{"compound": "RuIr2NbO8", "space_group": "Imm2", "system": "[100], [010] shear strain component = +3%", "method": "SevenNet-l3i5 (machine-learned potential)", "energy relative to the unstrained structure [meV per atom]": 0.621, "shearing stress (τ) [GPa]": 0.613}
{"compound": "PbSi3C3Sn", "space_group": "Cm", "method": "DFT-PBE", "remark": "doubtful: it includes the strain energy of another functional's geometry", "formation energy per atom [eV per atom]": 0.60}
{"compound": "YFe3GaBi", "space_group": "P-6m2", "method": "SevenNet-l3i5 (machine-learned potential)", "remark": "not the ground state", "bulk modulus K [GPa]": 81}
{"compound": "Na4Sb3Br3", "space_group": "Cm", "method": "DFT-PBEsol", "mean radius of the first coordination shell around the sodium site [angstrom]": 2.843}
{"compound": "hcp Fe", "system": "under biaxial strain of +1.5% in the (10-10) plane", "method": "SevenNet-0 (machine-learned potential)", "remark": "without LO-TO splitting", "top zone-centre optical mode [cm^-1]": 163}
{"compound": "Si2GeSn", "space_group": "P-4m2", "system": "uniaxially strained by -2% along [001]", "method": "DFT (LDA)", "cell volume per atom [Å³ per atom]": 23.4}
{"compound": "PtNi3Ga4", "space_group": "R3", "method": "DFT-PBEsol", "density of states N(E) averaged over approximately EF ± 0.2 eV [states/eV per atom]": 0.326}
{"compound": "hcp Ru", "space_group": "P63/mmc", "method": "PET-MAD-S 1.6 (machine-learned potential)", "remark": "without LO-TO splitting", "top zone-centre optical mode [cm^-1]": 228}
{"compound": "Y2Zr2O5Se2", "space_group": "I4/mmm", "system": "at 4 GPa", "method": "optB88-vdW", "calculated Eg (direct) [eV]": 1.522}
{"compound": "ZrW5N6", "space_group": "P-31m", "method": "PET-OMat-S (machine-learned potential)", "elastic stiffness coefficient c44 [GPa]": 272.6}
{"compound": "Ge2ZnO3", "space_group": "C2/m", "method": "PBEsol+D3(BJ)", "remark": "doubtful: it includes the strain energy of another functional's geometry", "formation energy per atom [eV per atom]": -1.21}
{"compound": "MoW3S2Se6", "system": "nanosheet", "method": "HSE06@PBE", "remark": "doubtful", "E_vac − E_CBM [eV]": 3.22}
{"compound": "GaC2N", "space_group": "Pmm2", "method": "DFT-PBEsol", "formation energy per atom [eV per atom]": 0.62}
{"compound": "TlAlTi2S6", "space_group": "Pmm2", "method": "DFT-PBEsol", "direction-averaged hole mass mh (harmonic mean) [m₀]": 0.748}
{"compound": "PbNi3SnS2", "space_group": "R-3m", "method": "DFT-PBE", "elastic stiffness coefficient c33 [GPa]": 77.53, "elastic stiffness coefficient c44 [GPa]": 37.89}
{"compound": "InMnO3", "space_group": "P63/mmc", "system": "on the lattice of InCoO3", "method": "DFT-PBE", "mean nearest-neighbor separation [angstrom]": 1.980, "average of the 5 shortest interatomic distances from the Mn site [angstrom]": 1.925}
{"compound": "TbCoGe", "space_group": "Pnma", "method": "DFT-PBE", "a-axis lattice constant [angstrom]": 6.975, "lattice parameter b [angstrom]": 4.271, "lattice constant c [angstrom]": 7.099}
{"compound": "GaAs", "system": "-4.5% strain along the [111] axis, no transverse cell relaxation", "method": "revPBE", "energy relative to the unstrained structure [meV per atom]": 20.20, "stress along the uniaxial loading direction (positive for tension) [GPa]": -6.079}
{"compound": "Sc3Y2GaN6", "space_group": "R3", "method": "hybrid DFT (HSE06)", "calculated Eg (direct) [eV]": 3.192}
{"compound": "CdZn2Se3", "space_group": "P3m1", "system": "uniaxially strained by +1% along [11-20]", "method": "GLLB-SC", "conduction-band effective mass [m₀]": 0.11}
{"compound": "MgCd2Te3", "space_group": "P3m1", "system": "uniaxially strained by -1.2% along [11-20]", "method": "DFT-PBEsol", "cell volume per atom [Å³ per atom]": 33.8}
{"compound": "Ag3CuIn8", "space_group": "C222", "system": "-4.5% biaxial strain in the (001) plane", "method": "DFT (r2SCAN)", "maximum distance from In to its first-shell neighbors [angstrom]": 3.937, "relative change in the (001) interplanar spacing [%]": 3.453}
{"compound": "GeS", "system": "nanosheet, with the lattice vectors of SnS", "method": "PBE+SOC", "E_vac − E_CBM [eV]": 3.66}
{"compound": "InAl2GaPAs3", "space_group": "Pm", "system": "under biaxial strain of +1% in the (001) plane", "method": "DFT-PBEsol", "conduction-band effective mass [m₀]": 0.08}
{"compound": "InGa2AlO6", "space_group": "R3", "system": "under biaxial strain of +1.2% in the (0001) plane", "method": "DFT-PBE", "calculated E_gap [eV]": 2.47}
{"compound": "TiNb3Mo2C3", "space_group": "P3m1", "method": "DFT (LDA)", "density of states N(E) averaged over approximately EF ± 0.2 eV [states/eV per atom]": 0.535}
{"compound": "AgIn2", "space_group": "C2/m", "method": "DFT-PBE", "density of states N(E) averaged over approximately EF ± 0.2 eV [states/eV per atom]": 0.312, "average Fermi velocity [10⁵ m/s]": 10.56}
{"compound": "PbMn3Cr4O12", "space_group": "Im-3", "method": "PBE+U", "maximum site-projected spin moment [μB]": 3.950}
{"compound": "Sn2Sb2O5", "space_group": "P-3m1", "system": "with the lattice vectors of Ge2Sb2O5", "method": "DFT (LDA)", "calculated E_gap [eV]": 0.00}
{"compound": "ZnSnO3", "space_group": "C2/m", "system": "+3% strain along the [001] axis, no transverse cell relaxation", "method": "PW91", "energy relative to the unstrained structure [meV per atom]": 5.557, "stress along the uniaxial loading direction (positive for tension) [GPa]": 4.406}
{"compound": "Ti2VMoN4", "space_group": "Cm", "system": "+2.4% biaxial strain in the (010) plane", "method": "DFT (LDA)", "calculated E_gap [eV]": 0.00}
{"compound": "Pd3Cu3Sb2", "space_group": "Pmm2", "method": "DFT (LDA)", "density [g/cm^3]": 10.61, "mean nearest-neighbor separation [angstrom]": 2.655, "a-axis lattice constant [angstrom]": 4.432, "lattice parameter b [angstrom]": 5.719, "lattice constant c [angstrom]": 4.654, "mean radius of the first coordination shell around the palladium site [angstrom]": 2.751}